Simulation summary

- Ru [P63/mmc], Pb on Ru's site at the top of the slip by 1/3[1-100] on (0001): PBEsol on r²SCAN geometries (remark: not checked against measurements; the reference site may not be converged) segregation energy (on the site nearest the fault plane, negative if bound) -0.999 eV
- elementary step SiHOH* + * → SiOH* + H* on Mo(321): rev-vdW-DF2 (remark: this method missed its lab check) activation barrier from the adsorbed reactant 0.03 eV
- CH₃CH₂CH on Ru/Si-terminated RuSi(110) (CsCl prototype): r²SCAN+rVV10//rev-vdW-DF2 (remark: the same calculation in rev-vdW-DF2 missed its lab check) formation energy (against CH4(g) and H2(g)) 2.55 eV
- gaseous IrH, name: iridium monohydride: binary-encounter-Bethe (BEB) theory on Hartree-Fock orbitals with an ωB97M-V threshold (remark: not checked against measurements; Hartree-Fock's electronic state may differ from DFT's) electron-impact ionization rate coefficient (Maxwellian electrons, kT = 2 eV) 4.2e-16 m³/s, electron-impact ionization rate coefficient (Maxwellian electrons, kT = 3 eV) 2.9e-15 m³/s, electron-impact ionization rate coefficient (Maxwellian electrons, kT = 5 eV) 1.5e-14 m³/s, electron-impact ionization rate coefficient (Maxwellian electrons, kT = 10 eV) 6.6e-14 m³/s
- C54 TiSi₂(001)-on-C54 TiSi₂(001) contact with 28.8 × 10¹⁴ atoms cm⁻² of interfacial oxygen, bottom → top, 0° between close-packed rows, axes a < b < c: DFT-r2SCAN (remark: an idealized interface; a lower structure may exist) net Bader charge per area of the O -45.5 e/nm²
- sapphire (Al₂O₃), native oxygen interstitial next to a native oxygen interstitial, charge +2, spin 1, about C1 symmetry, nucleus: O with 3 Al at 1.86 to 2.16 Å and 1 O at 2.07 Å, with the most spin: DFT-HSE06 net p spin on the atom (in its PAW sphere) 0.570 electrons
- amorphous SiO2 with one OH group to six Si (modelled as Si36O75H6), reaction Si-OH + H2O → Si-OH + H2O of one molecule with one Si-OH bond, at one 1.62 Å bond picked as typical, with the attacked Si bonded to 4 O, and the leaving O to 1 H and 1 Si at an angle of 118° to the bond: r²SCAN+rVV10 (remark: this method missed its lab check on reaction energies; the glass is a bond-switching model; an exchange, so it measures only a rearrangement of the glass) free energy of reaction (each gas at 1 bar, with the by-product removed to the gas, 25 °C) 0.00 eV, free energy of reaction (each gas at 1 bar, with the by-product removed to the gas, 400 °C) -0.01 eV, free energy of reaction (each gas at 1 bar, with the by-product removed to the gas, 900 °C) -0.01 eV
- Σ75 (7-51)[11-2] symmetric tilt grain boundary in diamond-cubic Ge: DFT-r2SCAN shortest Ge-Ge distance 2.41 Å
- aqueous conversion of [NiCl2(OH)(H2O)3]⁻ (octahedral, triplet) to [NiCl2(OH)(H2O)]⁻ (tetrahedral, triplet), liquid water as the balancing species: PBE0-D3(BJ)/SMD//B3LYP-D4 with no outer waters (remark: not checked against measurements) standard Gibbs energy change at 25 °C -6.9 kJ/mol
- HfO2 [Pca21], Cr on Hf's site: DFT-r2SCAN distance from the Cr atom to its nearest neighbour, O (charge -2) 2.02 Å, displacement of the Cr atom from the lattice site (charge -2) 0.20 Å, distance from the Cr atom to its nearest neighbour, O (charge -4) 2.02 Å, displacement of the Cr atom from the lattice site (charge -4) 0.85 Å
- vitreous Si₃N₄, one N2 molecule, guest stationary in the most stable position of one cell, its centre 2.52 Å from the nearest atom of the empty glass, nearest guest–host pair N–N at 2.39 Å: r²SCAN+rVV10 (remark: a learned potential made the glass; for the intact gas, which may also react with the glass) harmonic wavenumber of the guest with the glass held still (highest mode) 2380 cm-1, harmonic wavenumber of the guest with the glass held still (2nd highest mode) 380 cm-1, harmonic wavenumber of the guest with the glass held still (3rd highest mode) 310 cm-1, harmonic wavenumber of the guest with the glass held still (4th highest mode) 250 cm-1, harmonic wavenumber of the guest with the glass held still (5th highest mode) 220 cm-1, harmonic wavenumber of the guest with the glass held still (6th highest mode) 150 cm-1
- CHCHC adsorbed on Rh(111) precovered with 4.0 I per nm², 1.01 nm² cell: RPBE//rev-vdW-DF2 (remark: the same calculation in rev-vdW-DF2 missed its lab check on clean surfaces) formation energy (against CH4(g) and H2(g)) 5.00 eV, change in adsorption energy from the clean surface (positive if weaker) 0.77 eV